| Crystal | Symmetry | System | Method | Remark | Result |
|---|---|---|---|---|---|
| C | Fd-3m | Al on C's site next to O on C's site, charge -2, spin 1/2, about C1 symmetry, nucleus: C with 4 C at 1.53 to 1.55 Å, 2.33 Å from the atom with the most spin | DD-PBE0 on HSE06 geometries | - | ¹³C Fermi contact term a 22.5 MHz; b(¹³C) (where A∥ = a + 2b) 1.94 MHz; Voronoi atomic spin population ρ 0.018 electrons |
| amorphous In-Ga-Zn-O (In:Ga:Zn = 5:1:3) | - | O atom (bonded to 4 In at 2.15 to 2.22 Å), defect-free, quenched sample 5 | r2SCAN with semicore states | such values missed their lab check; a learned potential made the glass | nuclear quadrupole coupling constant C_Q of ¹⁷O 3.43 MHz |
| sulfur on the oxygen site near the a-HfO2/1L-MoS2 interface | - | 1.4 Å into the amorphous HfO2 from interface 2, at a site bonded to 3 Hf | TASK | one site in one model; a nearby site is lower; a lower state of another sort isn't counted; includes a wider rearrangement of the stack; its depth differs with its charge; the same calculation in HSE06 missed its lab check | effective electron correlation energy, U_eff, of the defect in charge state +3 -1.03 eV |
| short-circuited thin-film capacitor of (001)-oriented P4mm PbZr0.5Ti0.5O3 contacted by the SrO planes of two SrVO3(001) electrodes | - | 17 cation planes thick, ending in (Zr,Ti)O2, ordered alloy, cubic perovskite SrVO3 strained to fit the film, abrupt single-domain model | PBEsol on r2SCAN+rVV10 geometries | the same calculation in HSE06 missed its lab check; sensitive to spin; carriers spilled into the film in r2SCAN+rVV10, so barriers and fields reflect a pinned band edge, not the interface | Φn (P pointing away from the interface) 1.34 eV; n-type Schottky barrier with polarisation pointing towards the interface -0.33 eV; hole barrier Φh at the interface with negative bound polarization charge 1.09 eV; p-type Schottky barrier with polarisation pointing towards the interface 2.76 eV |
| amorphous Ga-Zn-O with Ga:Zn = 1:5 | - | O atom (bonded to 1 Ga and 3 Zn; 3.57 Å from the defect) at an O vacancy holding one H (charge -1; as H on metal; the missing O was bonded to 2 Ga and 1 Zn; nearest metals Ga at 1.6 Å, Zn at 2.0 Å, Ga at 2.9 Å, Zn at 3.0 Å and Zn at 3.3 Å) | HSE06 on r2SCAN geometries | such values missed their lab check; a learned potential made the glass; metals trap two of the electrons, and in HSE06 such forms are almost never as stable as charge +1 | nuclear quadrupole coupling constant C_Q of ¹⁷O -2.92 MHz |
| α-cristobalite SiO2 (101) with a trimethylsiloxy grafting density of 2.4 nm⁻² and a surface OH density of 2.4 nm⁻² | - | surface C atom (bonded to 3 H, and to Si of the adsorbate; 1.1 Å below the adsorbate-free surface's top heavy atom) beside reacted SiCl2 (turned into CH3Cl2Si (with CH3 from the slab, on Si)), coverage 0.61 per nm² | r2SCAN ΔSCF on r2SCAN+rVV10 geometries | its lab check passed, but had no case like this; one of several forms of this termination; other products may be lower | C 1s binding energy (referenced to the vacuum level of the adsorbate-free surface, calibrated to one measured line) 288.98 eV |
| amorphous In-Zn-O with In:Zn = 1:5 | - | Zn atom (bonded to 4 O; to 5 O without the defect; 2.56 Å from the defect) at an O vacancy holding two H (charge +2; as one H on metal and a hydroxyl; the missing O was bonded to 4 Zn; nearest metals Zn at 1.7 Å, Zn at 2.0 Å, Zn at 2.2 Å, Zn at 2.6 Å and In at 3.1 Å) | HSE06 on r2SCAN geometries | such values missed their lab check; a learned potential made the glass; includes a lasting rearrangement of the glass | C_Q(⁶⁷Zn) -24.3 MHz |
| solid Cr(C5H4Me)2 | - | molecular crystal, space group P21/c, 4 formula units per primitive cell | r2SCAN-D4//rev-vdW-DF2 | the same calculation in rev-vdW-DF2 missed its lab check on differences between like compounds | enthalpy change on sublimation at 298 K 80.2 kJ mol⁻¹ |
| amorphous In-Ga-Zn-O (In:Ga:Zn = 3:2:1) | - | In atom (bonded to 7 O; 3.96 Å from the defect) at interstitial H (charge +1; as a hydroxyl; nearest metals In at 2.3 Å, In at 2.5 Å, In at 2.6 Å, Zn at 2.7 Å and In at 2.8 Å) | DFT-r2SCAN | not checked against measurements; a learned potential made the glass; without the cell's charged background, about 0.2 eV higher per unit of positive charge; with the core hole its sign may differ | In 1s binding energy shift in the initial-state approximation, relative to the In mean in the pristine film 0.39 eV; In 1s binding energy shift without final-state effects, relative to the same atom in the absence of the defect 0.12 eV |
| tantalum(III) nitride (TaN) | P-62m, #189 | Pd diffusing interstitially | RPBE on r2SCAN geometries | not checked against measurements | migration energy along [001] 2.98 eV; Em (3D), upper bound 3.07 eV; relative energy of the true interstitial configuration, referenced to the most stable configuration with the atom on a host site 1.43 eV; direct interstitial hopping barrier (no intermediate substitutional configuration) 1.55 eV |
| amorphous In-Zn oxide (In:Zn = 1:2) | - | In atom (bonded to 6 O; 3.97 Å from the defect) at an O vacancy holding one H (charge +1; as H on metal; the missing O was bonded to 1 In and 3 Zn; nearest metals Zn at 1.9 Å, Zn at 2.0 Å, In at 2.3 Å, Zn at 2.6 Å and Zn at 3.4 Å) | LAK on r2SCAN geometries | such values missed their lab check, which had only other elements; a learned potential made the glass | C_Q (e²qQ/h) of ¹¹⁵In -123 MHz |
| a shorted capacitor of wurtzite Al0.67Sc0.33N (0001) between Mo(110) electrodes | - | 8 cation planes thick, ordered alloy with zigzag chains of the rarer cation, bcc Mo strained to fit the film, abrupt single-domain model, polarized from bottom to top, with one N vacancy in the layer of cation plane 6 from the bottom, one per 83 Å², neutral cell, planes counted from the interface that the polarization points away from | r2SCAN+rVV10 | not checked against measurements | mean cation Bader charge q_Bader in cation plane 1 2.18 e; mean cation Bader charge q_Bader in cation plane 2 2.23 e; mean cation Bader charge q_Bader in cation plane 3 2.23 e; mean cation Bader charge q_Bader in cation plane 4 2.23 e; mean cation Bader charge q_Bader in cation plane 5 2.15 e; mean cation Bader charge q_Bader in cation plane 6 2.12 e |
| formation of Ru(CO)4* and CO* from Ru(CO)5* on ruthenium (0001) precovered with NH at an areal density of 7.5 × 10¹⁴ cm⁻² | - | 1.59 nm² cell | harmonic transition-state theory on r2SCAN+rVV10//rev-vdW-DF2 | the same calculation in rev-vdW-DF2 missed its lab check on clean surfaces' barriers; the layer has a lower arrangement that the search missed; any barrier to entering the layer is left out; may be too fast, as any rise to the separated fragments isn't counted | log10 γ (reaction probability per gas-phase collision with the surface, no blocking by the layer, 300 °C) 0.0 |
| the reaction MoCp2Cl2* → Mo(cyclo[CCHCHCHCH])CpCl2* + H* on Mo(110) precovered with 9.1 NH per nm² | - | 1.75 nm² cell | rev-vdW-DF2 | this method missed its lab check on clean surfaces' barriers; the layer has a lower arrangement that the search missed; the layer rearranges into a higher form than its reference, and a lower one may exist; the barrier may be too low, as DFT didn't follow the whole path; it binds differently on the clean surface | ΔΔE_TS (covered − clean, each vs. gas phase) 1.16 eV |
| bare β-Ga2O3(010) | - | ordered monolayer of the phosphonic acid C10H6F17O3P (R-PO(OH)2 → RPO3H* + H*, R = 1H,1H,2H,2H-perfluorodecyl, H* on a surface anion) | rev-vdW-DF2 | not checked against measurements; the uncoated surface has a lower, rebuilt form; a small difference, which magnifies errors; at one density or more, protons moved, so the layer isn't quite the equation's product; at one density or more, includes a rearrangement of the surface | reaction energy per additional molecule as coverage goes from 1.46 to 2.91 nm⁻² (negative if favourable) -3.9 eV |
| hydrogenated amorphous silicon, with 10% H (modelled as H12Si108) | - | reaction Si-H + CH3OH → Si-OCH3 + H2 of one molecule with one Si-H bond, at one 1.5 Å bond picked as typical, with the attacked Si bonded to H at 1.50, Si at 2.33, Si at 2.35 and Si at 2.48 Å, and the leaving H to 1 Si | r2SCAN on r2SCAN+rVV10 geometries | barely checked against measurements; a learned potential made the glass; other bonds change too; some cells of the glass have a lower form; probably about 0.2 eV too low, to judge by coupled cluster on molecules; the highest of 2 saddles | relative TS energy ΔETS (w.r.t. the gas-phase reactant and guest-free glass) 2.56 eV |